In experiments on LaCuO2 (delafossite, rhombohedral, R-3m), the bulk modulus is 154 GPa (powder, high-pressure XRD). We ran DFT-PBEsol on LaCuO2 (P63/mmc) and found that its bulk modulus B_0 is 110 GPa.